DFT results

According to r²SCAN, a neutral Ga antisite on the Al site (site 3 of 4) in In2GaAl4P7 [#8] (28-atom cell, from the pure elements) has a defect formation enthalpy ΔHf of 0.48 eV.